| crystal | space group | method | result |
|---|---|---|---|
| TaNbCo | Fmmm, orthorhombic | r²SCAN | mean Bader effective charge Q_B of Ta 0.59 e; mean Bader effective charge Q_B of Nb 0.67 e; mean Bader effective charge Q_B of Co -1.25 e |
| ScIn(PO4)2 | I-4m2, tetragonal | r²SCAN | energy above the ground-state hull 17 meV atom⁻¹; cohesive energy of the solid 5.68 eV/atom; density ρ 4.50 g/cm³ |
| Y3SnN2 | P63/mmc, hexagonal | r²SCAN | ρ × λ (worst axis) 95.2 ×10⁻¹⁶ Ω m² |
| Sr4Pd3Pt | Pmm2, orthorhombic | r²SCAN | volume 27 Å^3/atom |